Formula & Space group & Theory & Energy loss at the strongest EEL peak by time-dependent density functional theory [eV] \\
\hline
tetragonal CrCs$_2$F$_6$ & No. 139 & time-dependent LDA & 24.9 \\